DFT results

Formula & Symmetry & System & Method & Remark & Result \\
\hline
wurtzite ZnO & P63mc & N migration by the interstitial mechanism, path: the lowest for long-range travel, charge +1 & DFT-r2SCAN & a rival form or path lies close; the supercell may bias an open shell's anisotropy; not checked against measurements & ΔP_min, lowest principal value of the transition-state elastic dipole tensor less the orientational average of the ground-state one (P > 0 for expansion) -5.4 eV; second-largest eigenvalue of the migration dipole tensor P_sad − ⟨Pgs⟩, ground state averaged over its orientations, positive sign for dilation -3.0 eV; ΔP_max, largest principal elastic dipole of the transition state after subtracting the orientation-averaged ground-state dipole (positive for dilatation of the crystal) -1.7 eV \\
α-quartz SiO2 & P3221 & C on Si's site next to interstitial O, charge +1, spin 1/2, about C1 symmetry, nucleus: Si with 4 O at 1.61 to 1.62 Å, 2.97 Å from the atom with the most spin & PBEsol on HSE06 geometries & the isotropic part lacks core polarization & isotropic part of the ²⁹Si hyperfine tensor 0.50 MHz; anisotropic ²⁹Si hyperfine constant b (A∥ = a + 2b) -0.48 MHz \\